We ran r2SCAN meta-GGA on an In atom (bonded to 6 O at 2.08 to 2.64 Å) in low-density amorphous structure of InGaZnO4 at 4.75 grams per cubic centimetre (defect-free, quenched sample 6) (remark: such values missed their lab check, which had only other elements; a learned potential made the glass; the sign means little, as η is near 1) and found that its quadrupole coupling C_Q of ¹¹⁵In is -212 MHz and its field-gradient asymmetry η is 0.98.